Computed values

According to PET-OMat-S (machine-learned potential), intermetallic Hf2RuPdBi2 [I-42d] has a lowest optical phonon at the zone centre (negative if imaginary) of 70.36 cm⁻¹. At the GGA-PBEsol level, Fr2RbLuF6 [Fm-3m] shows a lowest optical phonon at the zone centre (negative if imaginary) of -57.00 cm⁻¹, a mean electronic relative permittivity of 2.366, a long-wavelength refractive index (mean over directions) of 1.538 and a birefringence (extraordinary less ordinary index) of 0.000.